PBEsol ΔSCF on r2SCAN+rVV10 geometries run on clean C54-TiSi2(001), surface Ti atom (bonded to H and 8 Si, and to Si of the adsorbate; level with the adsorbate-free surface's top heavy atom) beside reacted SiH2Cl2 (split into SiH2 (on Si and Ti) and 2 × Cl (on Ti)), adsorbate coverage of 0.64 per nm² (remark: its lab check passed, but had no case like this; the thin slab distorts; the surface is metastable, as it has a lower form; other products may be lower) finished: core-level Ti 2p3/2 binding-energy shift (relative to the substrate's own line) = 0.43 eV
HSE06 on r2SCAN+rVV10 geometries run on antipolar o-Hf0.5Zr0.5O2 (Pbca) containing 6.25% Al and 6.25% Y on a cation basis plus compensating V_O on 3.12% of the O sublattice, σ = 0, single SQS configuration, Hf14Zr14Al2Y2O62 (remark: not checked against measurements) finished: energy relative to the polar Pca21 phase = -10.7 meV per formula unit
LAK + Landauer transport run on Σ99 (771)[1-10] symmetric tilt grain boundary in fcc Cu (remark: the same calculation in r2SCAN missed its lab check; may depend on the cell's size) finished: specific resistance = 0.0835 fΩ m², mean electron reflection probability = 8.88 %, Landauer conductance per area = 1.064 ×10¹⁵ S/m²
HSE06 run on zinc-blende InP in F-43m, vacancy of P, net spin 0 μB at charge +1 and 1 μB at charge 0 (remark: one charge is never the lowest (negative U)) finished: mass-weighted displacement ΔQ between the charge states (+1/0) = 6.76 amu^½ Å, largest displacement of an atom between the charge states (+1/0) = 0.57 Å
PBE0-D3(BJ) run on gas-phase reaction MoHF5 → MoF4 + HF (remark: not checked against measurements; the products need a change of spin) finished: activation enthalpy at 298 K (one step) = 70.3 kJ/mol, activation entropy at 298 K and 1 bar (one step) = 8 J/(mol K)
r2SCAN ΔSCF on r2SCAN+rVV10 geometries run on hydroxylated α-Al2O3(0001) surface with 15.3 bridging OH groups per nm², O atom (in C2H6AlO3; bonded to H, O and Al; donating an H bond to O) of the adsorbed product of the step O-AlMe2* + O3 → O-AlMe(CH2-OOOH)* (earlier: AlMe3 monomer binds at O-H and loses Me as CH4), adsorbate coverage of 0.73 per nm² (remark: its lab check passed, but had no case like this; the product may have lower forms) finished: core-level O 1s binding energy (from the vacuum level of the adsorbate-free surface, calibrated to one measured line) = 537.62 eV, core-level O 1s binding-energy shift (relative to the substrate's own line) = 3.38 eV, initial-state part of the O 1s shift (relative to the substrate's own line) = 3.40 eV, final-state (screening) part of the O 1s shift (relative to the substrate's own line) = -0.02 eV
ωB97X-D3(BJ) run on gaseous HfCl3(NC4H8), name: trichloro(pyrrolidino)hafnium finished: shortest Hf-Cl distance (center to ligand) = 2.337 Å, longest Hf-Cl distance (center to ligand) = 2.350 Å, Hf-N distance = 1.971 Å, smallest Cl-Hf-Cl angle = 109 degrees, largest Cl-Hf-Cl angle = 114 degrees, Cl-Hf-N angle = 107 degrees
r2SCAN-D4/SMD//B3LYP-D4 with 12 explicit outer waters run on ligand substitution reaction [Co(H2O)6]³⁺ + C2H3N3 → [Co(C2H3N3)(H2O)5]³⁺ + H2O in water, ligand, in any protonation state: 1,2,4-triazole (remark: the same calculation in ωB97M-V/SMD missed its lab check; the method's mean absolute error on like measurements is 1.9 log units) finished: log10 of the binding constant at 25 °C = 6.7
optB88-vdW//rev-vdW-DF2 run on NiF2 adsorbed on Ni-terminated δ-Ni2Si(100) (axes b < a < c) (remark: the same calculation in rev-vdW-DF2 missed its lab check on binding energies; a pose with a barely broken bond is lower; some starts fell apart, so it may be short-lived) finished: harmonic free energy of adsorption at 10 Pa (200 °C) = -1.60 eV, harmonic free energy of adsorption at 10 Pa (300 °C) = -1.35 eV, harmonic free energy of adsorption at 10 Pa (400 °C) = -1.09 eV
HSE06 on r2SCAN geometries run on Cu dissolved interstitially in a-Si:H with 10% H, charge: 0, configurational average over supercells (remark: not checked against measurements; a learned potential made the glass; charge or spin leaves the guest in some cells; an electronic state is unsure; a saddle is unconfirmed) finished: barrier to migrate 10 Å from its lowest site = 1.19 eV
rev-vdW-DF2 run on Al(N(CH3)2)2(EtCp) adsorbed on Al/Co-terminated CoAl(110) (remark: this method missed its lab check) finished: adsorption energy (negative if bound) = -3.40 eV, formation energy (against Al(s), CH4(g), NH3(g) and H2(g)) = 6.92 eV
ωB97M-V without VV10//ωB97X-D3(BJ) run on gaseous AlH(OH)2, name: hydridodihydroxoaluminium finished: dipole moment = 1.30 D
r2SCAN+rVV10 run on a single Rh adatom at a B step (with a triangular microfacet), with Mn in every second site of its edge, of Rh(111) (remark: this method missed its lab check on metal adatoms; the adatom is metastable, as it's lower once it enters or rearranges the surface; the added element's arrangement is assumed) finished: adsorption energy at the step's foot, from the free atom (negative if bound) = -5.061 eV
HSE06 run on zinc-blende silicon carbide, carbon vacancy, 3C polytype, charge +1, spin 1/2, about Cs symmetry, nucleus: Si with 4 C at 1.88 to 1.89 Å, 5.44 Å from the atom with the most spin, mean of 4 alike finished: net spin on the atom (in its Voronoi cell) = 0.008 electrons, net s spin on the atom (in its PAW sphere) = 0.001 electrons, net p spin on the atom (in its PAW sphere) = 0.003 electrons, net d spin on the atom (in its PAW sphere) = 0.001 electrons
rev-vdW-DF2 run on an adlayer of N(CH3)2 on Co/Si-terminated CoSi(100), 1.17 nm² cell (remark: not checked against measurements) finished: mean formation energy per adsorbate (6.0 per nm², against CH4(g), NH3(g) and H2(g)) = 1.65 eV
r2SCAN run on Al-substituted wurtzite Zn0.67Mg0.33O (cation-site fraction 8.33%) with compensating cation vacancies (cation-site fraction 4.17%), σ = 0, single SQS configuration, Zn26Mg16Al4O48 (remark: not checked against measurements) finished: static permittivity perpendicular to c (at fixed strain) = 7.27, static permittivity along c (at fixed strain) = 8.78
ωB97M-V//r2SCAN+rVV10 run on amorphous HfO2 with 6.7 OH per nm², full inhibitor layer of ethanol (bound by EtOH + OH* → C2H5O* + H2O), 1.19 nm² cell, 5.9 molecules per nm² (remark: r2SCAN+rVV10 missed its lab check on layers' densities and losses; one patch of a glass that a learned potential made) finished: mean reaction energy per molecule = -0.16 eV, reaction energy of putting back the most weakly held molecule = -0.01 eV
PBE0-D3(BJ)/SMD//B3LYP-D4 with 12 explicit outer waters run on ligand-exchange equilibrium [Ru(H2O)6]³⁺ + C5H10NO2S⁻ ⇄ [Ru(C5H10NO2S)(H2O)3]²⁺ + 3 H2O in aqueous medium, ligand, in any protonation state: L-methioninate (remark: the same calculation in ωB97M-V/SMD missed its lab check; the method's mean absolute error on like measurements is 2.2 log units) finished: log10 of the binding constant at 25 °C = 24.1
r2SCAN run on aluminum (Al) in #225, isolated [111] nanowire with a diameter of 0.45 nm, made, temperature 300 K, axial current flow, 7 atoms in the 1D unit cell (remark: not checked against measurements) finished: ballistic conductance = 2.01 G₀, ballistic conductance per cross-sectional area = 0.969 ×10¹⁵ S/m², ratio to the bulk's ballistic conductance per area = 0.689, ratio to the bulk's conductivity (at the same constant relaxation time) = 0.606
optB88-vdW//rev-vdW-DF2 run on adlayer of acac on Sc/Si-terminated ScSi(010) (axes c < a < b), 1.6 nm² cell, acac: acetylacetonate (remark: not checked against measurements; the program warned about an electronic state) finished: mean formation energy per adsorbate (3.8 per nm², against CH4(g), H2O(g) and H2(g)) = 2.19 eV
r2SCAN+rVV10//rev-vdW-DF2 run on Al(CH3)3 adsorbed on a NiAl(110) surface terminated by aluminum and nickel and already carrying 3.7 cyclopentadienyl ligands per square nanometer, surface cell area 1.64 nm² (remark: a rough estimate, and no saddle) finished: energy to press the molecule through the layer, relative to the gas = 0.11 eV
PBEsol ΔSCF on r2SCAN+rVV10 geometries run on Si(111), with one H on each top Si atom, O atom (bonded to Ru, and to Si of the surface; one of 2 alike) of intact adsorbed RuO4, coverage 0.87 per nm² (remark: not checked against measurements; at best metastable, as a reacted form is lower; a bond of the surface opens; less sure, as electrons probably drifted into a level that the hole pulls down) finished: core-level O 1s binding-energy shift (relative to O bonded to Ru in gaseous RuO4) = -3.65 eV
r2SCAN run on a-Ga-Zn-O (Ga:Zn = 1:2) containing an O_i defect, site with a peroxide configuration at q = 0, O–Ga = 1.89 Å and O–Zn = 1.98 Å on one O, O–Zn = 1.96 and 1.98 Å on the other (remark: a learned potential made the glass; not checked against measurements, and a related check on crystals missed; a single hole may be bound too weakly; one site in one model) finished: effective correlation energy U = 0.11 eV
RPBE//r2SCAN+rVV10 run on bulk ScF3 in Pm-3m, etch reaction ScF3(s) + HNMe2(g) → ScF2(NMe2)(g) + HF(g) (remark: only r2SCAN+rVV10 has a lab check's verdict) finished: overall reaction energy per atom removed = 3.71 eV